At the r2SCAN level, layered hexagonal (held flat) Al0.67Sc0.33N with O on 12.5% of anion sites and compensating vacancies on 4.17% of cation sites (stress-free, Al30Sc16N42O6 SQS supercell, one configuration) (remark: not checked against measurements) shows a ΔE relative to wurtzite of 92.2 meV per formula unit.
According to r2SCAN, interstitial O in a-InGaZnO4 at a reduced density of 5.24 g/cm³ (site forming a peroxide in charge state 0, one O bonded to Zn (2.11 Å) and In (2.21 Å), the other to Ga (1.90 Å) and In (2.25 Å)) (remark: a learned potential made the glass; not checked against measurements, and a related check on crystals missed; one site in one model) has a transition level ε(2−/0) measured from the VBM of 0.40 eV.
At the rev-vdW-DF2 level, the reaction CH2CHO* → CH2CO* + H* on Mo(110) (remark: not checked against measurements) shows a ΔE of reaction with adsorbates at infinite separation of -0.27 eV.
At the rev-vdW-DF2//r2SCAN+rVV10 level, the reaction [C4H11O3Si]* + Ru(tmm)(CO)3 → [C4H11O3Si]Ru(tmm)(CO)2* + CO (Ru(tmm)(CO)3 = tricarbonyl(trimethylenemethane)ruthenium) at a full inhibitor layer of butyltrihydroxysilane (bound by Si(nBu)(OH)3 + NH2* → SiC4H11O3* + NH3; 3.4 per nm²) on amorphous Si3N4, surface groups: 4.3 NH2/nm² + 4.3 NH/nm² (slab cell with a surface area of 1.16 nm²) (remark: not checked against measurements; its edge-sharing tetrahedra may be unusually reactive; one patch of a glass that a learned potential made; the slab has a lower form) shows an ETS relative to the separated reactants of 1.69 eV, an activation barrier from the adsorbed state of 2.15 eV, an E(adsorbed products) − E(separated reactants) of 1.44 eV and a ΔE, separated reactants → separated products of 1.52 eV.
According to PBEsol, the band of the Si-O stretch of OH bonded to Si (mixed with the motion of the slab's own bonds; bend of OH bonded to Si; one mode per cell) at the reacting site after the step O-H* + SiHCl3 → O-SiHCl2* + HCl on amorphous SiO2 with 4.1 OH/nm² (A_cell = 1.5 nm²) (remark: not checked against measurements; one small patch, and a learned potential made the glass; the product may have lower forms; less sure, as it couples to atoms that were held) has a surface-normal component of the infrared intensity per cell of 0.5 km/mol.
According to PBEsol, wurtzite ZnO with 4.17% uncompensated vacancies on the oxygen sublattice (variable-cell relaxation to zero stress, Zn48O46 supercell, single-domain state) (remark: not checked against measurements) has an elastic stiffness coefficient c11 (Voigt notation) of 194 GPa, an elastic stiffness coefficient c12 (Voigt notation) of 114 GPa, an elastic stiffness coefficient c13 (Voigt notation) of 97 GPa, an elastic stiffness coefficient c33 (Voigt notation) of 198 GPa and an elastic stiffness coefficient c44 (Voigt notation) of 37 GPa.
According to r2SCAN+rVV10, the reaction MoCl5 → MoCl4* + Cl* at a full inhibitor layer of 3-hexyne (bound by hexyne + H* → C6H11*; 2.7 per nm²) on amorphous TiO2 with 4.1 OH/nm² (slab cell with a surface area of 1.46 nm²) (remark: not checked against measurements; from a constrained structure, not a true saddle; one patch of a glass that a learned potential made) has an ETS relative to the separated reactants of -0.25 eV, an activation barrier from the adsorbed state of 0.74 eV and a transition-state energy difference between the inhibited and uninhibited surfaces (inhibited − uninhibited, each at its best site) of 1.16 eV.
According to r2SCAN with half a core hole, an O atom (neighbours In at 2.08 Å (which has 5 O), In at 2.10 Å (5 O), In at 2.21 Å (6 O), In at 2.29 Å (5 O)) in amorphous In-Zn oxide (In:Zn = 1:1) (defect-free, quenched sample 3, 1 eV broadening, energy scale calibrated to ZnO's measured peak) (remark: not checked against measurements; a learned potential made the glass) has an O K-edge absorption cross section at the 1st of 2 peaks of 1.21 Mb and an absolute height of the 2nd of 2 peaks in the oxygen K-edge absorption spectrum of 0.84 Mb.
At the RPBE//rev-vdW-DF2 level, the surface step CH3CH2C(O)CHCHC* + O* → CH3CHC(O)CHCHC* + OH* on the (211) face of rhodium shows an activation energy relative to the separately adsorbed reactants of 0.96 eV.
According to HSE06, t-Hf0.5Zr0.5O2:Gd (P42/nmc) with 12.5% Gd on the cation sublattice and 3.12% charge-compensating V_O on the O sublattice (stress-free, Hf14Zr14Gd4O62 SQS supercell, one configuration) (remark: the same calculation in r2SCAN+rVV10 missed its lab check; the tetragonal cell is distorted, and is tetragonal only on average; nearer to cubic than to tetragonal) has an average clamped static dielectric constant of 30.3, a lowest principal static κ at fixed strain of 25.6, an intermediate principal value of the clamped static dielectric tensor of 30.5 and a maximum principal static dielectric constant, strain-clamped of 34.7.
According to HSE06 at r2SCAN's lattice, the Hf_Al–H_i center in alpha-Al2O3 (charge -1, C1 but nearly C3 symmetry, local vibrational mode: the highest of 3, mainly a stretch of Hf-H) has a vibrational frequency in the harmonic approximation of 2357 cm^-1.
According to r2SCAN+rVV10, the band of the umbrella of CH3 bonded to Si (3 modes per cell) at the reacting site after the step O-H* + SiMe3(NMe2) → O-SiMe3* + HNMe2 on hydroxylated bixbyite In2O3(111) slab carrying 3.4 bridge-bonded OH per nm² (A_cell = 1.8 nm²) (remark: such values missed their lab check in r2SCAN+rVV10; noisy force constants; the product may have lower forms) has an intensity-weighted centroid of the harmonic frequencies of 1251 cm^-1 and a harmonic frequency with H replaced by D of 996 cm^-1.